BeMgS4Zn2 (space group P-42m, tetragonal) by BEEF-vdW → polycrystalline longitudinal sound velocity 6.088 km s⁻¹, polycrystalline transverse sound velocity 3.299 km s⁻¹, elastic Debye temperature θ_D 407.4 K
Ba2BiO6Sc (space group Fm-3m, cubic) by MACE-MPA-0 (machine-learned potential) → polycrystalline longitudinal sound velocity 5.628 km s⁻¹, polycrystalline transverse sound velocity 3.300 km s⁻¹, elastic Debye temperature θ_D 438.8 K
B3Mo2 (space group Imm2, orthorhombic) by GGA-PBEsol → polycrystalline longitudinal sound velocity 8.810 km s⁻¹, polycrystalline transverse sound velocity 5.287 km s⁻¹, elastic Debye temperature θ_D 820.7 K
GaMgYZn (space group F-43m, cubic) by PET-MAD-S 1.6 (machine-learned potential) → polycrystalline longitudinal sound velocity 4.341 km s⁻¹, polycrystalline transverse sound velocity 2.289 km s⁻¹, elastic Debye temperature θ_D 280.9 K
SbSc2Te (space group P4/mmm, tetragonal) by GGA-PBEsol → polycrystalline longitudinal sound velocity 4.646 km s⁻¹, polycrystalline transverse sound velocity 2.611 km s⁻¹, elastic Debye temperature θ_D 298.2 K
Cs2MgCdBr6 (space group Fm-3m) by PET-MAD-S 1.6 (machine-learned potential) → polycrystalline longitudinal sound velocity 3.262 km s⁻¹, polycrystalline transverse sound velocity 1.857 km s⁻¹, elastic Debye temperature θ_D 192.6 K
As4Hf3Rh4Ti (space group P-43m, cubic) by SOGGA11 → polycrystalline longitudinal sound velocity 4.930 km s⁻¹, polycrystalline transverse sound velocity 2.495 km s⁻¹, elastic Debye temperature θ_D 315.9 K
AgCaCoH6 (space group F-43m) by PET-OMat-S+D3(BJ) (machine-learned potential) → polycrystalline longitudinal sound velocity 4.751 km s⁻¹, polycrystalline transverse sound velocity 2.580 km s⁻¹, elastic Debye temperature θ_D 423.1 K